Simulation summary

Compound  Symmetry  Case  Functional  Electron affinity χ [eV]
calcium aluminum tantalum oxide Ca2AlTaO6  P2_1/c  (001) slab, terminated by 2 O over AlTa, from the bulk band edges  HSE  1.5
Y2FeCrO6  P21/c  (010) surface, ending in 2 O over Y, from the bulk band edges  r²SCAN+U  3.6
β-Gd2B4O9(100) surface  -  terminated by O over a half-occupied layer of B, O, Gd, O and 3 O, from the bulk band edges  r²SCAN  1.9
AgCuCdGeSe4(103) surface  I-4  terminated by Se over Ge, from the bulk band edges  r²SCAN+rVV10  5.2
In4GeSb2Te  I-42m  (001) surface, ending in half a plane of In over 2 Sb, from the bulk band edges  r²SCAN+rVV10  4.4
Cu2ZnSiSeS3(110) surface  Cm  terminated by a half-occupied layer of Zn over Se, from the bulk band edges  HSE  3.2
barium tetrafluoroborate (Ba(BF4)2)  C2/m  (001) slab, terminated by 2 F over B, from the bulk band edges  r²SCAN  1.2
B2AsP(110) surface  P-4m2  terminated by a half-occupied layer of B over AsP, from the bulk band edges  HSE  3.2
SrBiMnFeO6(11-20) surface  R3  terminated by 2 O over O, from the bulk band edges  HSE  4.6
Ca2ScGaTe5  Cmc21  (010) surface, ending in ScTe over Te, from the bulk band edges  HSE  4.1
AgAlTeS(010) surface  Cc  terminated by Ag over Te, from the bulk band edges  r²SCAN+rVV10  3.8
Rb3W2Cl9  P63/mmc  (0001) surface, ending in Rb over 3 Cl, from the bulk band edges  HSE  2.2
IrP3O9(001) surface  P-1  terminated by a half-occupied layer of Ir over O, from the bulk band edges  r²SCAN  4.1
lanthanum copper zirconium nitride LaCuZr2N4  Cmcm  (130) slab, terminated by a half-occupied layer of Cu over LaN, from the bulk band edges  r²SCAN  2.9
Cs4Re6(CN)4S9  P-1  (01-1) surface, ending in N over N and Cs, from the bulk band edges  r²SCAN+rVV10  2.7
chalcopyrite silver aluminum disulfide(102) surface  I-42d  terminated by S over Ag2Al2S2, from the bulk band edges  HSE  3.8
calcium indium phosphide Ca3InP3  Pnma  (101) slab, terminated by Ca over Ca, P and P, from the bulk band edges  HSE  1.4
Tl2Te3  C2/c  (001) surface, ending in Te over Tl, from the bulk band edges  HSE  3.7
cadmium zinc selenide CdZnSe2  I-42d  (101) slab, terminated by a half-occupied layer of Se over Zn, from the bulk band edges  r²SCAN+rVV10  5.1
gold chromium sulfide AuCrS2  R-3m  (01-12) slab, terminated by S over AuCr, from the bulk band edges  HSE  4.2
farringtonite Mg3(PO4)2  P21/c  (011) surface, ending in O over Mg, O, P and O, from the bulk band edges  r²SCAN  2.3
Al4B6O15(11-20) surface  R3  terminated by O over B, from the bulk band edges  r²SCAN  1.5
cotunnite (lead dichloride)  -  (001) slab, terminated by Cl over Pb, from the bulk band edges  HSE  2.5
Yb2MgS4  Fd-3m  (110) surface, ending in YbS2 over YbMgS2, from the bulk band edges  r²SCAN  5.1